[r2SCAN+U+rVV10] monoclinic KCuRhBr6 (space group C2, #5): nearest-neighbour bond length d(Cu–Br) = 2.47 Å, nearest-neighbour bond length d(Rh–Br) = 2.48 Å, nearest-neighbour bond length d(K–Br) = 3.20 Å
[r²SCAN] BaSrGa2Si2 (space group P63/mmc): magnitude of C_Q(Sr) = 10.4 MHz, Sr NQR frequency ν_NQR (highest line) = 1.74 MHz, principal EFG component V_zz at the Ga site = 1.15 ×10²¹ V/m², asymmetry parameter of the electric field gradient at Ga = 0.00, magnitude of C_Q(Ga) = 4.73 MHz, Ga NQR frequency ν_NQR (highest line) = 2.37 MHz